Calculated properties

When the complex formation equilibrium C3H4N2 + [Co(C3H4N2)2(H2O)4]²⁺ ⇌ [Co(C3H4N2)3(H2O)3]²⁺ + H2O in aqueous medium (ligand, in any protonation state: imidazole) is calculated with ωB97M-V/SMD//B3LYP-D4 with 12 explicit outer waters (remark: this method missed its lab check; the method's mean absolute error on like measurements is 2.5 log units), the log10 of the binding constant at 25 °C is 2.8 and the standard Gibbs energy of reaction at 25 °C is -16.1 kJ/mol.
When the reaction [Ru(C2O4)2(H2O)2]⁻(aq) + C2O4²⁻(aq) ⇌ [Ru(C2O4)3]³⁻(aq) + 2 H2O (ligand, in any protonation state: oxalate) is calculated with ωB97M-V/SMD//B3LYP-D4 with 12 explicit outer waters (remark: this method missed its lab check; the method's mean absolute error on like measurements is 2.5 log units), the log10 of the binding constant at 25 °C is 1.2 and the standard Gibbs energy of reaction at 25 °C is -7.1 kJ/mol.
When the anation of [ZnI(H2O)5]⁺ by I⁻ to form [ZnI2(H2O)2] + 3 H2O in aqueous medium is calculated with LC-ωPBE-D3(BJ)/SMD//B3LYP-D4 with no outer waters (remark: the same calculation in ωB97M-V/SMD missed its lab check; the method's mean absolute error on like measurements is 10.4 log units), the log10 of the binding constant at 25 °C is 9.2.
We ran ωB97M-V/C-PCM//B3LYP-D4 with no outer waters on C5H10NO2S⁻ binding to [Cu(H2O)4]⁺ in water to give [Cu(C5H10NO2S)(H2O)2] with release of 2 H2O (ligand, in any protonation state: L-methioninate) (remark: the same calculation in ωB97M-V/SMD missed its lab check) and found that its log10 of the binding constant at 25 °C is 15.0.
We ran PBE0-D3(BJ)/SMD//B3LYP-D4 with no outer waters on the binding of C2O4²⁻ to [Pt(C2O4)(H2O)2] in water to give [Pt(C2O4)2]²⁻ and 2 H2O (ligand, in any protonation state: oxalate) (remark: the same calculation in ωB97M-V/SMD missed its lab check; the method's mean absolute error on like measurements is 10.0 log units) and found that its log10 of the binding constant at 25 °C is 18.9.
When the formation of [Ce(C5HF6O2)(H2O)6]²⁺ and 2 H2O from [Ce(H2O)8]³⁺ and C5HF6O2⁻ in aqueous solution (ligand, in any protonation state: hexafluoroacetylacetonate) is calculated with ωB97M-V/SMD//B3LYP-D4 with no outer waters (remark: this method missed its lab check; the method's mean absolute error on like measurements is 9.3 log units), the log10 of the binding constant at 25 °C is 6.1 and the standard Gibbs energy of reaction at 25 °C is -34.8 kJ/mol.
We ran r2SCAN-D4/SMD//B3LYP-D4 with 12 explicit outer waters on C2H4NO2⁻ binding to [Cd(C2H4NO2)(H2O)4]⁺ in water to give [Cd(C2H4NO2)2(H2O)2] with release of 2 H2O (ligand, in any protonation state: glycinate) (remark: the same calculation in ωB97M-V/SMD missed its lab check; the method's mean absolute error on like measurements is 2.9 log units) and found that its log10 of the binding constant at 25 °C is 1.1.
We ran LC-ωPBE-D3(BJ)/SMD//B3LYP-D4 with no outer waters on the displacement of H2O from [Ga(H2O)6]³⁺ by C6H15NO3 to form [Ga(C6H15NO3)(H2O)5]³⁺ in aqueous solution (ligand, in any protonation state: triethanolamine) (remark: the same calculation in ωB97M-V/SMD missed its lab check; the method's mean absolute error on like measurements is 10.4 log units) and found that its log10 of the binding constant at 25 °C is 13.7.
When the reaction of the [Bi(C6H4O2)(H2O)3]⁺ cation with the C6H4O2²⁻ dianion in water to produce [Bi(C6H4O2)2]⁻ plus 3 H2O (ligand, in any protonation state: catecholate) is calculated with r2SCAN-D4/SMD//B3LYP-D4 with no outer waters (remark: the same calculation in ωB97M-V/SMD missed its lab check; the method's mean absolute error on like measurements is 10.1 log units), the log10 of the binding constant at 25 °C is 31.2.
When the aqueous equilibrium [Mn(H2O)6]²⁺ + C10H12N2O8⁴⁻ ⇌ [Mn(C10H12N2O8)(H2O)]²⁻ + 5 H2O (ligand, in any protonation state: ethylenediaminetetraacetate) is calculated with ωB97M-V/SMD//B3LYP-D4 with no outer waters (remark: this method missed its lab check; the method's mean absolute error on like measurements is 9.3 log units), the log10 of the binding constant at 25 °C is 40.9 and the standard Gibbs energy of reaction at 25 °C is -233.7 kJ/mol.
When ligand exchange in water ([Cd(H3SiO4)(H2O)5]⁺ + H3SiO4⁻ ⇄ [Cd(H3SiO4)2(H2O)4] + H2O) (ligand, in any protonation state: silicate) is calculated with LC-ωPBE-D3(BJ)/SMD//B3LYP-D4 with no outer waters (remark: the same calculation in ωB97M-V/SMD missed its lab check; the method's mean absolute error on like measurements is 10.4 log units), the log10 of the binding constant at 25 °C is 8.3.
When the binding of C4H4O6²⁻ to [V(H2O)6]³⁺ in water to give [V(C4H4O6)(H2O)4]⁺ and 2 H2O (ligand, in any protonation state: L-tartrate) is calculated with r2SCAN-D4/SMD//B3LYP-D4 with no outer waters (remark: the same calculation in ωB97M-V/SMD missed its lab check; the method's mean absolute error on like measurements is 10.1 log units), the log10 of the binding constant at 25 °C is 23.9.